Calculated properties

DFT (r2SCAN) predicts that molybdenum phosphide (P-6m2, #187) has a N(E) within ~0.2 eV of EF of 0.359 states/eV per atom and a mean Fermi velocity ⟨vF⟩ of 6.560 10⁵ m/s.

HSE06@PBE predicts that the (010) surface of GaAl3N4 (Cm) (6.3 Å film) has an E_vac − E_CBM of 2.93 eV.

rSCAN predicts that the Bi2GaIn (001) surface (P4_2/nmc, #137) (thickness t = 19.7 Å) (remark: doubtful) has a N(E) within ~0.2 eV of EF of 0.293 states/eV per atom.

DFT (PBEsol) gives InZr2N MAX phase a N(E) within ~0.4 eV of EF of 0.398 states/eV per atom.

DFT-LDA gives N substituting for C in C (Fd-3m) (1 in 54) a calculated max. energy gap near EF of 3.258 eV and a calculated highest occupied to lowest unoccupied eigenvalue gap of 0.000 eV. In the lab, undoped C (diamond, Fd-3m) shows a band gap of 5.5 eV (300 K).

HSE06@PBE gives the ZnMgSSe (11-20) surface (P3m1, #156) (thickness t = 8.1 Å) a calculated minimum direct energy gap of 3.558 eV.

MACE-MPA-0 (machine-learned potential) predicts that a neutral Br monovacancy (V(Br)) in YNaAsBr (P4/mmm, #123) (32-site supercell, all Δμ = 0 relative to the elemental phases) has an E_f of 3.52 eV.

DFT (PBEsol) gives Sn2VNbO8 (Immm, #71) a mean atomic volume of 11.6 A^3/atom.

MACE-MPA-0 (machine-learned potential) gives SnNiCuAg (F-43m, #216) a heat of formation of 0.01 eV per atom.

DFT (PBEsol) predicts that a neutral Ge vacancy (site 2 of 2) in 4H-Ge (P63/mmc) (32-atom cell) has an average outward breathing displacement of the defect's nearest neighbours of -0.311 Å and a largest atomic shift in the host crystal of 0.335 Å.

DFT (r2SCAN) gives the (100) surface of TiGeSi (Fdd2) (6.1 Å film) a work function φ of 4.05 eV.

PBE+D3 predicts that the AlCuNCl (11-20) surface (P3m1, #156) (thickness t = 4.9 Å) (remark: doubtful: it includes the strain energy of another functional's geometry) has a surface formation energy of 1.38 J m-2.

revPBE predicts that chromite (FeCr2O4) has a maximum spin magnetic moment on a single atom of 3.414 Bohr magnetons.

PET-MAD-S 1.6 (machine-learned potential) gives a Mg atom occupying an In lattice site (Mg(In)) in Ni3Sn-type InTi3 (site fraction 1/6) a substitution energy E_sub of 1.63 eV.

rVV10 gives an In atom occupying a Ge lattice site (In(Ge)) (site 2 of 3) in Ge3BrI5 (P3m1, #156) (In doping level: 16.7%) (remark: doubtful) a net spin magnetization integrated over the cell of 0.278 Bohr magnetons and a maximum spin magnetic moment on a single atom of 0.076 Bohr magnetons.

PET-OMAD-S (machine-learned potential) predicts that a free-standing 2D crystal of B4C2SeS (remark: doubtful: the cell and its end members may not have kept one structure) has a mixing enthalpy ΔH_mix with respect to B2CSe and B2CS in the same 2D structure of -4.652 meV per atom.